We ran hybrid DFT (HSE06) on titanium-site copper (CuTi) in rutile TiO2 (spin state with total moment 3 μB for defect charge 0 and 2 μB for defect charge -1) (remark: the same atoms are lower as another defect; depends on the cell's size; such values missed their lab check) and found that its effective vibrational energy ħΩ of the charge 0 state along the 0/-1 configuration coordinate is 29 meV, its E_rel (q = -1, from the q = 0 geometry) is 1.15 eV, its Huang–Rhys factor S for relaxation in charge state -1 from the geometry of charge state 0 is 32, its effective vibrational energy ħΩ of the charge -1 state along the 0/-1 configuration coordinate is 30 meV and its emission bandwidth at 0 K for electron capture by a center of charge 0 is 0.48 eV.